First-principles data

clean Pt(111), one impact of a neutral 14.3 eV Xe atom, θ<sub>i</sub> = 45° from the normal, impact parameters b<sub>1</sub> = 0.92 Å and b<sub>2</sub> = 1.05 Å (both top-layer Pt), T<sub>s</sub> = 0 K, at F<sub>max</sub> on the projectile / PBEsol on r2SCAN geometries (remark: not checked against measurements; one trajectory, not a mean) / potential energy relative to the slab at rest and the projectile at infinity: 6.21 eV
beta-Si3N4 (P63/m), C on N's site next to interstitial O, charge +2, C1 symmetry, local vibrational mode: the 2nd highest of 2, in a phonon gap / r2SCAN meta-GGA (remark: its lab check passed, but had no case like this; may lie within the host's longitudinal optical band) / harmonic vibrational wavenumber: 761 cm⁻¹ / vibrational frequency in the harmonic approximation with the defect's C labelled as ¹³C rather than ¹²C: 760 cm⁻¹ / harmonic vibrational frequency with ¹⁸O substituted for ¹⁶O at the defect O atom: 754 cm⁻¹
CrB-type NbB, c < a < b setting / PBEsol + Boltzmann transport with electron-phonon scattering (remark: the same calculation in r2SCAN missed its lab check on Hall coefficients for a constant mean free path) / ordinary Hall coefficient for B ∥ a and ω<sub>cτ</sub> ≪ 1 at 295 K (R<sub>H</sub> < 0 for electrons): -4.64 ×10⁻¹⁰ m³/C / ordinary Hall effect (OHE) coefficient in a weak b-axis magnetic field at 295 K (negative for electrons): -2.60 ×10⁻¹⁰ m³/C / initial slope dρ_H/dB of the ordinary Hall resistivity at 295 K for B ∥ c (negative if electron-like): -7.18 ×10⁻¹⁰ m³/C / directional mean of the ordinary Hall coefficient for ω<sub>cτ</sub> ≪ 1 at 295 K (R<sub>H</sub> < 0 for electrons): -4.81 ×10⁻¹⁰ m³/C / lattice-scattering-limited Hall mobility at 295 K based on averages over directions: 55 cm² V⁻¹ s⁻¹
gaseous ZrCl2Br⁻, singlet, anion of: bromodichlorozirconium / ωB97X-D3(BJ) (remark: a ground state's spin is unsure) / zero-point energy correction: 0.067 eV
reaction Ir(EtCp)(cod)* → Ir(cyclo[C(CHCH3)CHCHCHCH])(cod)* + H* on Ir(111), cod: 1,5-cyclooctadiene / harmonic transition-state theory on RPBE//rev-vdW-DF2 (remark: the reactant is unbound in this method, so this means little) / log10 of the forward rate constant in s⁻¹ at 200 °C: 2.7 / log10 of the forward rate constant in s⁻¹ at 300 °C: 4.4 / log10 of the forward rate constant in s⁻¹ at 400 °C: 5.7
polar orthorhombic (Pca21) ZrO2 with Ga on 6.25% of the cation sites and compensating vacancies on 1.56% of the O sites, stress-free, one quasi-random Zr30Ga2O63 cell, single domain, axis 1 the long one and 3 along the polarization as counted from fluorite / DFT (PBEsol) (remark: not checked against measurements) / d<sub>33</sub>: -1.6 pm/V / d<sub>31</sub>: -1.5 pm/V / d<sub>32</sub>: -4.3 pm/V / d<sub>15</sub>: -3.7 pm/V / d<sub>24</sub>: 16.0 pm/V / film piezoelectric modulus d33,f under substrate clamping, along c: -3.49 pm/V
amorphous SiO<sub>2</sub> with 4.1 OH/nm², isopropanol adsorbed, 1.45 nm² periodic slab, gas held at 10 Pa / transition-state theory on rev-vdW-DF2//r2SCAN+rVV10 (remark: not checked against measurements; one patch of a glass that a learned potential made; the slab has a lower form) / log10 θ<sub>eq</sub> of the intact molecule at 250 °C, neglecting reactions: -3.6
As-doped 2H-MoS<sub>2</sub> (P63/mmc) with 2.08% of S sites substituted (7.7×10²⁰ cm⁻³), bulk layered material, ordered neutral dopants, lattice constants fixed at pristine r2SCAN+rVV10 values, SOC neglected / LAK on r2SCAN+rVV10 geometries (remark: not checked against measurements) / VBM position above E<sub>F</sub>: 0.366 eV / Fermi level position below the conduction band minimum: 1.382 eV
clean Mo(110), reaction Hf(OtBu)4 → Hf(OtBu)3* + OtBu* (Hf(OtBu)4 = tetrakis(tert-butoxo)hafnium), 1.54 nm² periodic slab, gas held at 10 Pa / transition-state theory on r2SCAN+rVV10 (remark: this method missed its lab check on sticking probabilities) / log10 of the site-normalised net rate (s⁻¹) at 150 °C, parallel reactions not considered: 4.1 / log10 of the site-normalised net rate (s⁻¹) at 250 °C, parallel reactions not considered: 4.0 / log10 of the site-normalised net rate (s⁻¹) at 350 °C, parallel reactions not considered: 4.0 / log10 of the site-normalised net rate (s⁻¹) at 450 °C, parallel reactions not considered: 3.9
Al-terminated θ-CuAl2(110) / CsCl-type IrAl(110) junction, stack order bottom → top, 5:8 coincidence-lattice match, strained by at most 0.1%, twist angle 22° between consecutive crystals' close-packed rows / r2SCAN meta-GGA (remark: an idealized interface; a lower structure may exist) / interlayer spacing (between the lower CuAl2 and the upper IrAl): 2.23 Å / shortest Al-Al distance (between the lower CuAl2 and the upper IrAl): 2.74 Å / d<sub>min</sub>(Al–Ir) between the lower CuAl<sub>2</sub> and the upper IrAl: 2.48 Å / d<sub>min</sub>(Cu–Al) between the lower CuAl<sub>2</sub> and the upper IrAl: 2.46 Å / d<sub>min</sub>(Cu–Ir) between the lower CuAl<sub>2</sub> and the upper IrAl: 2.82 Å
clean W(110), reaction Mo(NtBu)2(NMe2)2 → Mo(NtBu)2(NMe2)* + NMe2* (Mo(NtBu)2(NMe2)2 = bis(tert-butylimido)bis(dimethylamido)molybdenum) at a full inhibitor layer of acetic acid (bound by AcOH → C2H3O2* + ½ H2; 7.4 per nm²), 1.48 nm² periodic slab, gas held at 10 Pa / transition-state theory on r2SCAN+rVV10 (remark: not checked against measurements; from a constrained structure, not a true saddle; the inhibitors move aside, over an unknown barrier; with estimated vibrations) / Arrhenius activation energy of the reaction from the adsorbed state at 250 °C: 7.14 eV / log₁₀ of the Arrhenius prefactor for the surface reaction starting from the adsorbed state, in s⁻¹, at 250 °C: 9.3 / log10 of the first-order rate constant for reaction of the adsorbed species, in s⁻¹, at 250 °C: -59.5 / decadic logarithm of the reaction probability per incident molecule at 250 °C: -73.7
melt-quenched amorphous InGaZnO<sub>4</sub> (quench rate 270 K/ps), O atom (bonded to 2 In and 2 Ga at 1.86 to 2.50 Å), non-defective cell, melt-quench realization 2 / HSE06 on r2SCAN geometries (remark: such values missed their lab check; a learned potential made the glass) / NQCC C_Q for ¹⁷O: 3.73 MHz
O at an interstitial site in amorphous In-Zn oxide (In:Zn = 1:2 at. ratio), at a site where it rests at charge 0 as a peroxide ion, with O bonded to In at 2.18 Å, In at 2.23 Å, In at 2.32 Å, and O bonded to Zn at 2.02 Å, Zn at 2.05 Å, Zn at 2.27 Å / HSE06 (relaxed in HSE06) (remark: a learned potential made the glass; not checked against measurements, and a related check on crystals missed; one site in one model; includes a lasting rearrangement of the glass) / transition level (0/-2) above E<sub>v</sub>: 1.44 eV
reaction CoH(PF3)4(g) + AlI3(g) → CoAl(s) + 4 PF3(g) + 1/2 H2(g) + 3/2 I2(g) / r2SCAN+rVV10//rev-vdW-DF2 (remark: this method missed its lab check, putting depositions too far uphill) / reaction energy without zero-point or thermal corrections: 4.76 eV / reaction free energy at 200 °C with each gas at 1 bar: 1.67 eV / reaction free energy at 300 °C with each gas at 1 bar: 1.09 eV / reaction free energy at 400 °C with each gas at 1 bar: 0.52 eV
stack of monoclinic ZrO2(010) between TiN(001) electrodes, int. 2 / LAK (remark: one small model of the interface; the same calculation in HSE06 failed its lab check on electron barriers) / p-type SBH, E<sub>F</sub> − E<sub>VBM</sub>(oxide): 3.91 eV
Mo3Si (Pm-3n), randomly placed Mo vacancies, 6.2 per 100 lattice sites, or 8% of the Mo sites, atoms at rest, averaged over directions / r2SCAN + Kubo-Greenwood on PBEsol geometries (remark: not checked against measurements) / residual electrical resistivity: 105 uOhm cm / ρ<sub>res</sub>/c (c = defect concentration): 17 μΩ cm per % of sites
gaseous ZnMe(NSi2H6)⁻, doublet, anion of: (disilylamido)(methyl)zinc / ωB97X-D3(BJ) / zero-point energy correction: 2.460 eV
hydroxylated (111) surface of MgO with a bridging OH coverage of 13.1 nm⁻², Al atom (bonded to 2 C and Cl, and to O of the surface) of intact adsorbed AlMe2Cl, adsorbed at an areal density of 1.09/nm² / HSE06 ΔSCF on r2SCAN+rVV10 geometries (remark: its lab check passed, but had no case like this; its calibration, in a metal, may not carry over) / Al 2p3/2 binding energy (referenced to the vacuum level of the adsorbate-free surface, calibrated to one measured line): 76.41 eV
dipolar dissociation (DD) channel e⁻ + Si<sub>2</sub>H<sub>6</sub> → H⁻ + [Si<sub>2</sub>H<sub>5</sub>]⁺ + e⁻ (gas phase) / PBE0-D3(BJ)//ωB97X-D3(BJ) (remark: not checked against measurements) / thermochemical threshold E<sub>th</sub>(0 K): 10.73 eV
Al<sub>3</sub>Sc (Pm-3m, no. 221), γ-line for a rigid shift of 1/2[110] on the (001) plane, interplanar spacing 2.04 Å at the slip plane / RPBE on r2SCAN geometries (remark: not checked against measurements) / γ<sub>usf</sub> with in-plane atomic positions held fixed and relaxation along the plane normal: 935 mJ/m² / generalized stacking fault energy (GSFE) at the end of the slip path, relaxed only normal to the fault plane: 280 mJ/m²
gas-phase dissociative ionization e⁻ + WO2H(OiPr) → WO2H⁺ + OiPr + 2 e⁻ / PBE0-D3(BJ)//ωB97X-D3(BJ) (remark: not checked against measurements) / thermochemical threshold E<sub>th</sub>(0 K): 14.04 eV
gaseous SiI3OH, 10 Pa in a N<sub>2</sub> background of 100 Pa / unimolecular rate theory on PBE0-D3(BJ) (remark: the same calculation in ωB97M-V missed its lab check on main-group rates) / log10 of the summed rate of all one-step unimolecular decomposition pathways in s⁻¹ at 100 °C: -18.8 / log10 of the summed rate of all one-step unimolecular decomposition pathways in s⁻¹ at 200 °C: -12.1 / log10 of the summed rate of all one-step unimolecular decomposition pathways in s⁻¹ at 300 °C: -7.7 / log10 of the summed rate of all one-step unimolecular decomposition pathways in s⁻¹ at 400 °C: -4.6 / T(k<sub>tot</sub> = 0.01 s⁻¹) for one-step unimolecular decomposition: 515 °C
one Mo atom adsorbed on 2% biaxially tensile-strained free-standing pristine monolayer 1H-WSe<sub>2</sub> / rev-vdW-DF2 on r2SCAN+rVV10 geometries (remark: not checked against measurements; the top is a crossing of two electronic states; a trap on the path costs more to leave; assumes that the spin changes freely) / activation energy for penetration of the sheet from the site where it lands: 0.20 eV
Al on Hf's site in a stack of amorphous HfO2 between TaN(001) electrodes, 8.9 Å from the electrode's outer plane at interface 2, in the amorphous HfO2, at a site bonded to 6 O, 8.0×10¹³ per cm² / HSE06 hybrid DFT (remark: one site in one model; the defect moves or rebonds away from this site; includes a wider rearrangement of the stack; far spins add noise; a hybrid's energy for a metal is a doubtful reference; not checked against measurements) / formation energy at the electrode's Fermi level, against fcc Al and hcp Hf: 0.88 eV